- Cu(iPr-amd) adsorbed on Al/Cu-terminated η2-CuAl(001) (axes b < c < a), iPr-amd: N,N'-diisopropylacetamidinate: detailed balance with unit sticking on optB88-vdW//rev-vdW-DF2 (remark: the same calculation in rev-vdW-DF2 missed its lab check on binding energies) log10 of the desorption rate constant in s⁻¹ (200 °C) -26.5, log10 of the desorption rate constant in s⁻¹ (300 °C) -18.5, log10 of the desorption rate constant in s⁻¹ (400 °C) -12.9
- zinc-blende SiGe (space group F-43m), C on Si's site next to interstitial H, an ordered alloy, net spin 1 μB at charge 0 and 0 μB at charge -1, in a metastable form at charge -1: HISS (remark: the same atoms are lower as another defect; this method missed its lab check) transition level above valence band (0/-1) 1.15 eV, transition level below conduction band (0/-1) 0.20 eV
- a single Mn adatom on bare wurtzite ZnO(10-10), unreacted with the surface: r2SCAN+rVV10 (remark: this method missed its lab check; the intact adatom is only metastable) binding energy against the free atom (positive if bound) 2.39 eV
- (0001)-oriented β-Si3N4 with surface concentrations of 6.0 × 10¹⁴ NH2/cm² and 6.0 × 10¹⁴ NH/cm², C atom (in a molecule with no bond to the surface; bonded to 3 H and C; one of 4 alike) of intact adsorbed SiH2(NEt2)2, surface coverage 0.67 nm⁻²: HSE06 ΔSCF on r2SCAN+rVV10 geometries (remark: not checked against measurements) core-level C 1s binding-energy shift (relative to C bonded to 3 H and C in gaseous SiH2(NEt2)2) -0.94 eV
- CaO (space group No. 225), under (111)[11-2] shear, all other stress components relaxed: r²SCAN (remark: past the first instability in r2SCAN) lowest phonon frequency (over a small supercell's wavevectors without the translations, negative if imaginary, at 21% shear strain) -2.65 THz, lowest phonon frequency (over a small supercell's wavevectors without the translations, negative if imaginary, at 35% shear strain) -7.46 THz
- the aqueous oxidation of the Si-H bond of Si(OSiH3)(SiH3)2-H (a cluster model of silicon's native oxide) by peracetic acid with HF, 3 further explicit waters, etchant at 1 mol/L, its parts already together, multistep oxidation: LC-ωPBE-D3(BJ)/SMD//B3LYP-D4 (remark: this method missed its lab check) Gibbs energy barrier at 25 °C (largest rise from the reactants or any minimum reached first) 119.6 kJ/mol, log10 of the Eyring rate per bond in s⁻¹ (25 °C, 1 mol/L of preassociated etchant) -8.2
- WC (space group No. 187), P_i migration, ground state P_C with the C atom pushed out, fast direction lying in (001), p(P2) = 1 bar, infinite dilution, compound formation suppressed: r2SCAN + harmonic transition-state theory (remark: not checked against measurements; the small cell strains the interstitial, raising its energy; the small cell strains the saddle, raising its energy; the barrier within one plane is at rougher settings; one saddle of the network is mostly a move of host atoms, with an assumed prefactor; one hop wasn't confirmed by a DFT saddle, so a barrier may be higher) log10 of the permeability in atoms/(m s) (100 °C) -82.5, log10 of the permeability in atoms/(m s) (400 °C) -38.1, log10 of the permeability in atoms/(m s) (800 °C) -17.4
- pristine (110) surface of rutile GeO2, ordered monolayer of the amine C18H39N (R-NH2 → RNH2*, R = octadecyl), packing density 2.8 molecules/nm², 1 per supercell: BEEF-vdW on rev-vdW-DF2 geometries (remark: this kind of calculation missed its lab check; sensitive to the slab's thickness; such changes were mostly too negative) change in work function on coating (the step in the vacuum level, with no band bending) -2.75 eV